| Formula | Symmetry | System | Method | Remark | Result |
|---|---|---|---|---|---|
| Cr2B | I4/mcm | (100) surface, 5.1 Å film | DFT-r2SCAN | doubtful | magnetic moment per atom 0.88 μB per atom |
| Mg2SnZnO4 | Pm | Li substituting for Mg (site 2 of 2), 25% Li | DFT-r2SCAN | - | cell length a 5.380 Å; lattice constant b 3.322 Å; c lattice constant 5.923 Å; mean dopant-site bond length (CN = 4) 2.272 Å; relative change in volume per atom -1.607 % |